Calculated properties

- Ta7W5 (space group Cmmm), neutral W-on-Ta antisite (next to 8 Ta), 24-atom cell, W-rich: r2SCAN+SOC (remark: doubtful: it includes the strain energy of another functional's geometry) formation energy -0.32 eV
- AgGa₃Al (space group No. 186), neutral Ga vacancy defect (Vac_{Ga}) (next to 3 Ag and 9 Ga), 40 atoms per supercell, pure elements as reference: r²SCAN (remark: doubtful) formation energy 0.23 eV
- Ga₂NP (space group No. 115), neutral P vacancy defect (Vac_{P}), 32 atoms per supercell, pure elements as reference: r²SCAN formation energy 2.70 eV
- RhNiZn₂ (space group No. 225), neutral Rh vacancy defect (Vac_{Rh}), 32 atoms per supercell, pure elements as reference: vdW-DF-C09 (remark: doubtful: it includes the strain energy of another functional's geometry) formation energy 1.50 eV
- VCo₈ (space group No. 139), neutral H at an interstitial site (Hᵢ), 27-atom simulation cell, V-rich chemical potentials: MACE-MPA-0 (machine-learned potential) formation energy -0.05 eV
- Pt₄Sn (space group No. 15), neutral Sn vacancy defect (Vac_{Sn}), 30-atom simulation cell, Pt-rich chemical potentials: PBEsol formation energy 1.58 eV
- Sc₄Zn₃Al (space group No. 166), neutral Zn-on-Sc antisite defect (Zn_{Sc}) (8-fold site), 32 atoms per supercell, pure elements as reference: PBEsol formation energy 0.89 eV
- SrTe₂ (space group No. 62), neutral Te vacancy defect (Vac_{Te}) (7-fold site), 24-atom simulation cell, Sr-rich chemical potentials: PBEsol formation energy -0.16 eV
- Rb₂CuBr₃ (space group No. 62), neutral Br vacancy defect (Vac_{Br}) (site 2 of 3), 48 atoms per supercell, pure elements as reference: HSE06 (remark: doubtful: it includes the strain energy of another functional's geometry) formation energy 4.45 eV
- In₂Ga₄AlSb₇ (space group No. 44), neutral H at an interstitial site (Hᵢ), 28 atoms per supercell, pure elements as reference: PBEsol formation energy 1.26 eV
- Ca5CoO6 (space group C2/m), neutral Ca vacancy (site 1 of 3), 36-atom cell, from the pure elements: PBEsol formation energy 4.56 eV
- V₆IrAu (space group No. 200), neutral Ir-on-Au antisite defect (Ir_{Au}), 32 atoms per supercell, pure elements as reference: HSE06 (remark: doubtful: it includes the strain energy of another functional's geometry) formation energy -2.63 eV
- Cu5Sn (space group F-43m), neutral Cu vacancy (6-fold site), 24-atom cell, Cu-rich: vdW-DF3-opt1 (remark: doubtful: it includes the strain energy of another functional's geometry) formation energy 0.73 eV
- In₄P₃As (space group No. 115), neutral P vacancy defect (Vac_{P}) (site 1 of 2), 32 atoms per supercell, pure elements as reference: BEEF-vdW (remark: doubtful: it includes the strain energy of another functional's geometry) formation energy 2.05 eV
- Ta₆W₅Mo (space group No. 71), neutral Ta vacancy defect (Vac_{Ta}) (next to 2 Mo and 6 W), 24 atoms per supercell, pure elements as reference: optB88-vdW (remark: doubtful: it includes the strain energy of another functional's geometry) formation energy 4.71 eV
- NbW₂Mo₃ (space group No. 65), neutral Mo-on-W antisite defect (Mo_{W}), 36 atoms per supercell, pure elements as reference: r2SCAN+rVV10 formation energy -0.02 eV
- Ga₆Ge₅ (space group No. 167), neutral Ga self-interstitial (Gaᵢ), 44-atom simulation cell, Ga-rich chemical potentials: LDA (remark: doubtful: it includes the strain energy of another functional's geometry) formation energy 1.28 eV
- Mn₃Al₄ (space group No. 139), neutral Mn vacancy defect (Vac_{Mn}) (8-fold site), 35-atom simulation cell, Al-rich chemical potentials: PBEsol formation energy 0.38 eV
- SrMg₆Sn₂ (space group No. 123), neutral Mg vacancy defect (Vac_{Mg}) (site 3 of 3), 36 atoms per supercell, pure elements as reference: HSE06 (remark: doubtful: it includes the strain energy of another functional's geometry) formation energy 0.84 eV
- Ca₂Zn₂In (space group No. 127), neutral O at an interstitial site (Oᵢ), 30 atoms per supercell, pure elements as reference: PBEsol (remark: doubtful: a label or description may not fit the structure that was computed) formation energy -3.48 eV
- TaMnIrRh (space group No. 119), neutral Ir-on-Ta antisite defect (Ir_{Ta}), 32 atoms per supercell, pure elements as reference: HSE06 (remark: doubtful: it includes the strain energy of another functional's geometry) formation energy 0.49 eV
- Pt11Al5 (space group P2/m), neutral Al vacancy (next to 2 Al and 10 Pt), 32-atom cell, Pt-rich: mBEEF (remark: doubtful: it includes the strain energy of another functional's geometry) formation energy 0.69 eV
- HfRh₆Si₄ (space group No. 187), neutral Si vacancy defect (Vac_{Si}) (9-fold site), 33 atoms per supercell, pure elements as reference: optB86b-vdW (remark: doubtful: it includes the strain energy of another functional's geometry) formation energy 3.72 eV
- TiTaSi4 (space group F222), neutral Ti-on-Si antisite (10-fold site), 36-atom cell, from the pure elements: PBEsol formation energy 1.02 eV
- HfZr₂N (space group No. 36), neutral Hf vacancy defect (Vac_{Hf}), 32 atoms per supercell, pure elements as reference: PBEsol formation energy 3.93 eV
- Sc₂GeSb₂Te₇ (space group No. 164), neutral Ge-on-Sb antisite defect (Ge_{Sb}), 36 atoms per supercell, pure elements as reference: HSE06 (remark: doubtful: it includes the strain energy of another functional's geometry) formation energy 0.47 eV
- Cd4S3Se (space group Pm), neutral Se vacancy, 32-atom cell, from the pure elements: MACE-MPA-0 (machine-learned potential) formation energy 2.45 eV
- Ti₃MnRh₄ (space group No. 123), neutral Ti vacancy defect (Vac_{Ti}) (next to 4 Mn, 8 Rh and 2 Ti), 32 atoms per supercell, pure elements as reference: r²SCAN (remark: not the ground state; doubtful: it includes the strain energy of another functional's geometry) formation energy 2.19 eV
- Ca₂Cu₄ZnGe₃ (space group No. 115), neutral Zn-on-Ca antisite defect (Zn_{Ca}), 30 atoms per supercell, pure elements as reference: MACE-MPA-0 (machine-learned potential) (remark: doubtful) formation energy 2.80 eV
- LaOH (space group R-3m), neutral Li interstitial, 24-atom cell, from the pure elements: PBEsol formation energy 0.70 eV
- GeSi₅ (space group No. 21), neutral Si vacancy defect (Vac_{Si}) (site 1 of 7), 48-atom simulation cell, Si-rich chemical potentials: PET-OMAD-S (machine-learned potential) formation energy 3.11 eV
- Mg₆ZnAl (space group No. 187), neutral Al-on-Zn antisite defect (Al_{Zn}), 48 atoms per supercell, pure elements as reference: PBEsol formation energy 0.17 eV